Task: estimate the r2SCAN result for BaLaZnNbO6 (P1, triclinic).
Answer: minimum niobium–oxygen bond distance d_min 1.97 Å, minimum zinc–oxygen bond distance d_min 2.09 Å, minimum lanthanum–oxygen bond distance d_min 2.44 Å and minimum barium–oxygen bond distance d_min 2.63 Å

Q: What does r2SCAN give for Sr12Ag6Al (Im-3)?
A: The minimum Ag–Ag interatomic distance is 2.77 Å, the minimum strontium–silver bond distance d_min is 3.18 Å and the minimum strontium–aluminum bond distance d_min is 3.88 Å.

Task: estimate the r2SCAN result for Berthollet's salt (Pnma, orthorhombic).
Answer: minimum chlorine–oxygen bond distance d_min 1.49 Å and minimum potassium–oxygen bond distance d_min 2.81 Å

Task: estimate the r2SCAN+rVV10 result for La4AsP2Te (P2/m, monoclinic).
Answer: minimum lanthanum–phosphorus bond distance d_min 2.97 Å, minimum lanthanum–arsenic bond distance d_min 3.11 Å and minimum lanthanum–tellurium bond distance d_min 3.20 Å

Q: What does r2SCAN+rVV10 give for Rb2Pb2Te2Se (C2/m, monoclinic)?
A: The minimum lead–selenium bond distance d_min is 2.88 Å, the minimum lead–tellurium bond distance d_min is 3.05 Å and the minimum rubidium–selenium bond distance d_min is 3.41 Å.

Q: What does r2SCAN give for MgPuF6 (Fm-3m, cubic)?
A: The minimum magnesium–fluorine bond distance d_min is 1.98 Å and the minimum plutonium–fluorine bond distance d_min is 2.16 Å.

Q: What does r2SCAN+rVV10 give for KN2SO2F5 (P2_1/m, monoclinic)?
A: The minimum nitrogen–oxygen bond distance d_min is 1.25 Å, the minimum N–N interatomic distance is 1.32 Å, the minimum sulfur–fluorine bond distance d_min is 1.59 Å and the minimum potassium–oxygen bond distance d_min is 2.74 Å.

Task: estimate the r2SCAN result for V11W2 (R-3m, rhombohedral).
Answer: minimum V–V interatomic distance 2.31 Å and minimum vanadium–tungsten bond distance d_min 2.76 Å

Task: estimate the r2SCAN result for La4PtAu3 (Pmm2, orthorhombic).
Answer: minimum lanthanum–platinum bond distance d_min 3.02 Å, minimum Au–Au interatomic distance 3.11 Å and minimum lanthanum–gold bond distance d_min 3.13 Å

Q: What does r2SCAN+U give for Li2Cr3WO8 (Cc)?
A: The minimum lithium–oxygen bond distance d_min is 1.75 Å, the minimum tungsten–oxygen bond distance d_min is 1.90 Å and the minimum chromium–oxygen bond distance d_min is 1.94 Å.

Task: estimate the r2SCAN+rVV10 result for FrPbBi (Imm2, orthorhombic).
Answer: minimum Bi–Bi interatomic distance 3.04 Å, minimum lead–bismuth bond distance d_min 3.11 Å, minimum francium–lead bond distance d_min 4.13 Å and minimum francium–bismuth bond distance d_min 4.18 Å

Task: estimate the r2SCAN result for Tl4LaNp3O12 (Im-3m, cubic).
Answer: minimum neptunium–oxygen bond distance d_min 1.97 Å, minimum lanthanum–oxygen bond distance d_min 2.39 Å and minimum thallium–oxygen bond distance d_min 3.08 Å

Task: estimate the r2SCAN result for Pd3Te (I-4, tetragonal).
Answer: minimum palladium–tellurium bond distance d_min 2.63 Å

Task: estimate the r2SCAN result for SrRuAsF (P4/nmm).
Answer: minimum ruthenium–arsenic bond distance d_min 2.43 Å and minimum strontium–fluorine bond distance d_min 2.48 Å

Q: What does r2SCAN give for Ti2AlB6 (P6/mmm, hexagonal)?
A: The minimum B–B interatomic distance is 1.73 Å, the minimum aluminum–boron bond distance d_min is 2.37 Å and the minimum titanium–boron bond distance d_min is 2.37 Å.

Task: estimate the r2SCAN+U result for CaSnVO5 (C2/c).
Answer: minimum vanadium–oxygen bond distance d_min 1.78 Å, minimum tin–oxygen bond distance d_min 1.99 Å and minimum calcium–oxygen bond distance d_min 2.27 Å

Q: What does r2SCAN+rVV10 give for Co(NH3)6(SeCN)Cl2 (C2/m, monoclinic)?
A: The minimum nitrogen–hydrogen bond distance d_min is 1.02 Å, the minimum carbon–nitrogen bond distance d_min is 1.17 Å, the minimum carbon–selenium bond distance d_min is 1.80 Å, the minimum cobalt–nitrogen bond distance d_min is 1.94 Å and the minimum hydrogen–chlorine bond distance d_min is 2.19 Å.

Q: What does r2SCAN give for Er2Co7B3 (P6/mmm, hexagonal)?
A: The minimum cobalt–boron bond distance d_min is 2.04 Å, the minimum Co–Co interatomic distance is 2.41 Å and the minimum erbium–cobalt bond distance d_min is 2.86 Å.

Q: What does r2SCAN give for CaIr6In6 (Immm, orthorhombic)?
A: The minimum iridium–indium bond distance d_min is 2.74 Å and the minimum calcium–indium bond distance d_min is 3.01 Å.

Task: estimate the r2SCAN result for Sc6Fe2Cu (Immm).
Answer: minimum Fe–Fe interatomic distance 2.17 Å, minimum scandium–iron bond distance d_min 2.61 Å and minimum scandium–copper bond distance d_min 2.81 Å

Q: What does r2SCAN+rVV10 give for Cs2ZnSn3Se8 (P2_12_12_1, orthorhombic)?
A: The minimum zinc–selenium bond distance d_min is 2.45 Å, the minimum tin–selenium bond distance d_min is 2.48 Å and the minimum cesium–selenium bond distance d_min is 3.64 Å.

Task: estimate the r2SCAN result for Ba2Mg6Al3 (P-62m).
Answer: minimum magnesium–aluminum bond distance d_min 2.81 Å and minimum barium–magnesium bond distance d_min 3.64 Å

Task: estimate the r2SCAN+rVV10 result for AgInSnSe3 (Cmcm, orthorhombic).
Answer: minimum silver–selenium bond distance d_min 2.55 Å, minimum indium–selenium bond distance d_min 2.72 Å and minimum tin–selenium bond distance d_min 2.75 Å

Task: estimate the r2SCAN+rVV10 result for C26H28N6 (P-1, triclinic).
Answer: minimum carbon–hydrogen bond distance d_min 1.08 Å and minimum carbon–nitrogen bond distance d_min 1.34 Å

Task: estimate the r2SCAN result for Hf2Ti3Ge4 (P2_1/c, monoclinic).
Answer: minimum titanium–germanium bond distance d_min 2.53 Å and minimum hafnium–germanium bond distance d_min 2.73 Å

Q: What does r2SCAN give for AgRuF5 (C2/c)?
A: The minimum ruthenium–fluorine bond distance d_min is 1.87 Å and the minimum silver–fluorine bond distance d_min is 2.38 Å.

Q: What does r2SCAN+rVV10 give for FrReBr6 (C2/c, monoclinic)?
A: The minimum rhenium–bromine bond distance d_min is 2.48 Å and the minimum francium–bromine bond distance d_min is 3.70 Å.

Task: estimate the r2SCAN result for YTi2Co3 (P4/mmm).
Answer: minimum titanium–cobalt bond distance d_min 2.54 Å and minimum yttrium–cobalt bond distance d_min 2.94 Å

Q: What does r2SCAN give for Ta2Cr (Cmcm, orthorhombic)?
A: The minimum tantalum–chromium bond distance d_min is 2.61 Å.

Task: estimate the r2SCAN result for YbCN2 (Pnma, orthorhombic).
Answer: minimum carbon–nitrogen bond distance d_min 1.23 Å and minimum ytterbium–nitrogen bond distance d_min 2.42 Å

Q: What does r2SCAN+rVV10 give for C12H12BiI3N2 (P-1)?
A: The minimum hydrogen–carbon bond distance d_min is 1.08 Å, the minimum nitrogen–carbon bond distance d_min is 1.34 Å, the minimum C–C interatomic distance is 1.38 Å, the minimum nitrogen–bismuth bond distance d_min is 2.54 Å, the minimum hydrogen–iodine bond distance d_min is 2.91 Å and the minimum bismuth–iodine bond distance d_min is 2.92 Å.

Task: estimate the r2SCAN result for CaMgSi (F-43m).
Answer: minimum calcium–silicon bond distance d_min 2.92 Å and minimum magnesium–silicon bond distance d_min 2.92 Å